Computed values

Crystal & Symmetry & Case & Theory & Remark & Result \\
\hline
ordered Ta0.5Nb0.5P & No. 166 & - & WC & doubtful & mean Fermi speed 5.860 10⁵ m/s \\
HfSi5N8 & No. 82 & - & GGA-PBEsol & - & CBM effective mass 0.82 mₑ \\
WSiC2 & No. 156 & - & GGA-PBE & - & second-order elastic constant C13 119.0 GPa; second-order elastic constant C33 482.4 GPa; second-order elastic constant C44 78.98 GPa; νH 0.280; longitudinal wave speed cL in a polycrystal 6.725 km/s; transverse elastic wave velocity in the polycrystal 3.718 km/s \\
B20 nickel monosilicide & - & - & r²SCAN & - & average DOS within approximately ±0.2 eV of the Fermi level 0.313 states/eV per atom \\
niobium titanium nitride (Nb2Ti3N5) & No. 139 & - & r²SCAN & - & atomic volume 10.1 Å^3/atom \\
β-PtO2 & Pnnm & +2.4% biaxial strain in the (001) plane & r²SCAN & - & ΔE vs. the undeformed cell 13.98 meV/atom; average of the two in-plane principal stresses (tension taken as positive) 8.673 GPa \\
ordered Ba0.5Ca0.5Cr2O4 & No. 36 & - & PBE+U & - & highest spin magnetic moment among all atomic sites 2.910 μ_B \\
cobalt nickel silicide (CoNi4Si10) & No. 87 & +2% biaxial strain in the (001) plane & MACE-MPA-0 (machine-learned potential) & - & ΔE vs. the undeformed cell 5.929 meV/atom; average of the two in-plane principal stresses (tension taken as positive) 3.535 GPa \\
ordered Sc0.5In0.5N & No. 166 & -1.5% uniaxial strain along [0001] & GGA-PBEsol & - & CBM effective mass 0.68 mₑ \\
RbK2Ni3F9 & P63/mmc & - & PBE+U & - & a-axis length 5.844 angstrom; unit cell dimension c 14.40 angstrom \\
In4Al2P3Sb2As & Cm & on the lattice of In4Ga2P3Sb2As & SCAN & - & calculated bandgap 0.46 eV \\
manganese vanadium bismuth bromide (MnVBi2Br2) & No. 6 & - & GGA-PBEsol & not the ground state & atomic volume 25.2 Å^3/atom \\